Simulation summary

Crystal  Symmetry  Case  Functional  Remark  Result
Fe₇Mn  Fm3̄m  on the lattice of MnNi7  DFT-PBEsol  doubtful  theoretical band gap 0.00 eV
Co₃Fe₂Ge  P3̄m1  -  PBEsol+SOC  -  magnetic moment 1.67 μB/atom